rev-vdW-DF2 gives an ordered monolayer of the phosphonic acid C10H6F17O3P (R-PO(OH)2 → RPO3H* + H*, R = 1H,1H,2H,2H-perfluorodecyl, H* on a surface anion) on bare tetragonal SrTiO3(001), TiO2-ended (areal density 2.2 nm⁻², 2-molecule supercell) a number of gauche defects in the chains of 2 per cell, a number of adsorbate–surface bonds averaged over the molecules of 2.5 per molecule, a mean d(O_mol–Ti_surf) of 2.01 angstrom and an adsorbate–surface F–Ti bond length of 2.40 angstrom. rev-vdW-DF2 predicts that an ordered monolayer of the sulfonic acid C4H10O3S (R-SO3H → RSO3* + H*, R = butyl, H* on a surface anion) on bare (110)-oriented RuO2 surface (areal density 2.55 nm⁻², 1-molecule supercell) (remark: r2SCAN+rVV10's magnetism here may be an artefact; without spin, though the layer may be magnetic) has a number of gauche defects in the chains of 0 per cell, a number of adsorbate–surface bonds averaged over the molecules of 2 per molecule and a mean d(O_mol–Ru_surf) of 2.12 angstrom. rev-vdW-DF2 predicts that an ordered monolayer of the carboxylic acid C12H25NO2 (R-COOH → RCOO* + ½ H2, R = 11-aminoundecyl) on bare Ru(0001) substrate (areal density 5.29 nm⁻², 1-molecule supercell) has a number of gauche defects in the chains of 0 per cell, a number of adsorbate–surface bonds averaged over the molecules of 2 per molecule and a mean d(O_mol–Ru_surf) of 2.10 angstrom. rev-vdW-DF2 gives an ordered monolayer of the carboxylic acid C12H22O2 (R-COOH → RCOO* + ½ H2, R = undec-10-enyl) on bare Rh(111) (4.02 molecules per nm², 1 per cell) a number of gauche defects in the chains of 0 per cell, a number of adsorbate–surface bonds averaged over the molecules of 2 per molecule and a mean d(O_mol–Rh_surf) of 2.08 angstrom. rev-vdW-DF2 predicts that an ordered monolayer of the carboxylic acid C13H23F3O2 (R-COOH → RCOO* + ½ H2, R = 12,12,12-trifluorododecyl) on bare Ir(111) (3.93 molecules per nm², 1 per cell) has a number of gauche defects in the chains of 0 per cell, a number of adsorbate–surface bonds averaged over the molecules of 2 per molecule and a mean d(O_mol–Ir_surf) of 2.11 angstrom. rev-vdW-DF2 gives an ordered monolayer of the carboxylic acid C7H5F9O2 (R-COOH → RCOO* + H*, R = 1H,1H,2H,2H-perfluorohexyl, H* on a surface anion) on bare rutile SnO2(110) (1.86 molecules per nm², 2 per cell) (remark: sensitive to the slab's thickness) a number of gauche defects in the chains of 0 per cell, a number of adsorbate–surface bonds averaged over the molecules of 2 per molecule and a mean d(O_mol–Sn_surf) of 2.17 angstrom. rev-vdW-DF2 gives an ordered monolayer of the alcohol C12H26O (R-OH → RO* + ½ H2, R = dodecyl) on bare Au(111) (4.58 molecules per nm², 1 per cell) (remark: without the herringbone reconstruction) a number of gauche defects in the chains of 0 per cell, a number of adsorbate–surface bonds averaged over the molecules of 2 per molecule and a mean d(O_mol–Au_surf) of 2.28 angstrom. rev-vdW-DF2 predicts that an ordered monolayer of the phosphonic acid C12H24F3O3P (R-PO(OH)2 → RPO3H* + H*, R = 12,12,12-trifluorododecyl, H* on a surface anion) on clean (101) facet of anatase-phase TiO2 (areal density 2.58 nm⁻², 1-molecule supercell) has a number of gauche defects in the chains of 0 per cell, a number of adsorbate–surface bonds averaged over the molecules of 2 per molecule and a mean d(O_mol–Ti_surf) of 2.01 angstrom. rev-vdW-DF2 gives an ordered monolayer of the sulfonic acid C4H10O3S (R-SO3H → RSO3* + H*, R = butyl, H* on a surface anion) on bare β-Ga2O3(010) (4.37 molecules per nm², 3 per cell) a number of gauche defects in the chains of 0 per cell, a number of adsorbate–surface bonds averaged over the molecules of 1.33 per molecule and a mean d(O_mol–Ga_surf) of 1.97 angstrom. rev-vdW-DF2 gives an ordered monolayer of the alcohol C4H10O (R-OH → RO* + H*, R = butyl, H* on a surface anion) on bare (10-10)-oriented AlN surface (areal density 3.24 nm⁻², 1-molecule supercell) a number of gauche defects in the chains of 0 per cell, a number of adsorbate–surface bonds averaged over the molecules of 1 per molecule and an adsorbate–surface O–Al bond length of 1.75 angstrom. rev-vdW-DF2 predicts that an ordered monolayer of the phosphonic acid C4H11O3P (R-PO(OH)2 → RPO3H* + ½ H2, R = butyl) on bare Pt(111) substrate (areal density 4.28 nm⁻², 2-molecule supercell) has a number of gauche defects in the chains of 0 per cell, a number of adsorbate–surface bonds averaged over the molecules of 2 per molecule and a mean d(O_mol–Pt_surf) of 2.17 angstrom. rev-vdW-DF2 predicts that an ordered monolayer of the thiol C11H24OS (R-SH → RS* + ½ H2, R = 11-hydroxyundecyl) on bare Ag(111) substrate (areal density 3.97 nm⁻², 2-molecule supercell) (remark: without the metal adatoms that real thiolates bind) has a number of gauche defects in the chains of 0 per cell, a number of adsorbate–surface bonds averaged over the molecules of 2.5 per molecule and a mean d(S_mol–Ag_surf) of 2.58 angstrom. rev-vdW-DF2 predicts that an ordered monolayer of the amine C18H39N (R-NH2 → RNH2*, R = octadecyl) on bare Cu(110) substrate (areal density 5.58 nm⁻², 1-molecule supercell) has a number of gauche defects in the chains of 0 per cell, a number of adsorbate–surface bonds averaged over the molecules of 1 per molecule and an adsorbate–surface N–Cu bond length of 2.11 angstrom. rev-vdW-DF2 predicts that an ordered monolayer of the alkyne C14H26 (R-C≡CH → RCC* + ½ H2, R = dodecyl) on bare Ni(111) substrate (areal density 5.5 nm⁻², 2-molecule supercell) has a number of gauche defects in the chains of 0 per cell, a number of adsorbate–surface bonds averaged over the molecules of 5.5 per molecule and a mean d(C_mol–Ni_surf) of 1.96 angstrom. rev-vdW-DF2 predicts that an ordered monolayer of the thiol C8H18S (R-SH → RS* + ½ H2, R = octyl) on bare Al(111) substrate (areal density 4.84 nm⁻², 1-molecule supercell) has a number of gauche defects in the chains of 0 per cell, a number of adsorbate–surface bonds averaged over the molecules of 2 per molecule and a mean d(S_mol–Al_surf) of 2.45 angstrom. rev-vdW-DF2 predicts that an ordered monolayer of the alcohol C8H18O (R-OH → RO* + ½ H2, R = octyl) on bare Ta(110) substrate (areal density 3.72 nm⁻², 2-molecule supercell) has a number of gauche defects in the chains of 0 per cell, a number of adsorbate–surface bonds averaged over the molecules of 3 per molecule and a mean d(O_mol–Ta_surf) of 2.23 angstrom. rev-vdW-DF2 gives an ordered monolayer of the carboxylic acid C5H10O2 (R-COOH → RCOO* + ½ H2, R = butyl) on bare WC(0001), ending in W (4.55 molecules per nm², 1 per cell) (remark: a carboxylate has bent over, and binds through its carbon too) a number of gauche defects in the chains of 0 per cell, a number of adsorbate–surface bonds averaged over the molecules of 5 per molecule, a mean d(O_mol–W_surf) of 2.02 angstrom and a mean d(C_mol–W_surf) of 2.49 angstrom. rev-vdW-DF2 gives an ordered monolayer of the amine C8H19N (R-NH2 → RNH2*, R = octyl) on bare hex-La2O3(0001) (areal density 3.74 nm⁻², 2-molecule supercell) a number of gauche defects in the chains of 0 per cell, a number of adsorbate–surface bonds averaged over the molecules of 1 per molecule and a mean d(N_mol–La_surf) of 2.74 angstrom. rev-vdW-DF2 predicts that an ordered monolayer of the alcohol C10H5F17O (R-OH → RO* + H*, R = 1H,1H,2H,2H-perfluorodecyl, H* on a surface anion) on clean wz-ZnO(10-10) surface (areal density 1.99 nm⁻², 1-molecule supercell) has a number of gauche defects in the chains of 0 per cell, a number of adsorbate–surface bonds averaged over the molecules of 2 per molecule and a mean d(O_mol–Zn_surf) of 2.03 angstrom. rev-vdW-DF2 gives an ordered monolayer of the amine C4H11N (R-NH2 → RNH2*, R = butyl) on bare tetragonal W2N(001), of the β-Mo2N type (areal density 5.46 nm⁻², 1-molecule supercell) a number of gauche defects in the chains of 0 per cell, a number of adsorbate–surface bonds averaged over the molecules of 1 per molecule and an adsorbate–surface N–W bond length of 2.26 angstrom. rev-vdW-DF2 predicts that an ordered monolayer of the carboxylic acid C19H38O2 (R-COOH → RCOO* + ½ H2, R = octadecyl) on bare CoSi2(111), ending in a Si-Co-Si trilayer (areal density 5.47 nm⁻², 2-molecule supercell) has a number of gauche defects in the chains of 0 per cell, a number of adsorbate–surface bonds averaged over the molecules of 2 per molecule, a mean d(O_mol–Si_surf) of 1.77 angstrom and a mean d(O_mol–Co_surf) of 2.12 angstrom.